Simulation summary

Compound & Space group & System & Theory & Result & experimental value \\
\hline
RbCsCl$_2$ & P4/mmm, #123 & iodine at the chlorine position ($\mathrm{I_{Cl}}$) (next to 4 Cs and 2 Rb), sublattice concentration 1/16 & PBEsol+D3 & calculated widest gap near the Fermi level 4.286 eV; calculated gap between filled and empty levels 4.286 eV & - \\
Ga$_2$Se$_2$S & P1, #1 & neutral sulfur-on-selenium antisite defect ($\mathrm{S_{Se}}$) (site 3 of 4), supercell of 30 atoms & HSEsol & calculated widest gap near the Fermi level 1.977 eV; calculated gap between filled and empty levels 1.977 eV & - \\
Zn$_3$Mg$_3$S$_2$Se$_4$ & P$\bar{4}$m2, #115 & - & HSEsol & calculated widest gap near the Fermi level 2.963 eV; calculated gap between filled and empty levels 2.963 eV & - \\
chromium trioxide & Ama2, #40 & - & r²SCAN & calculated widest gap near the Fermi level 2.144 eV; calculated gap between filled and empty levels 2.144 eV & band gap = 2.0 eV \\
TiSi$_3$O$_8$ & Immm, #71 & - & PBE0 & calculated widest gap near the Fermi level 4.388 eV; calculated gap between filled and empty levels 4.388 eV & - \\
Zn$_2$CdO$_3$ & R3, #146 & phosphorus at the oxygen position ($\mathrm{P_{O}}$) (site 2 of 4), sublattice concentration 1/12 & PBE0 & calculated widest gap near the Fermi level 0.457 eV; calculated gap between filled and empty levels 0.000 eV; net spin moment of the cell 1 μB; largest spin moment on one atom 0.298 μB & - \\
ZnMg$_4$O$_5$ & Immm, #71 & - & HSE & calculated widest gap near the Fermi level 5.150 eV; calculated gap between filled and empty levels 5.150 eV & - \\
Ga2Al3P3As2 & Cm & - & HSE06@PBE & calculated widest gap near the Fermi level 2.092 eV; calculated gap between filled and empty levels 2.092 eV & - \\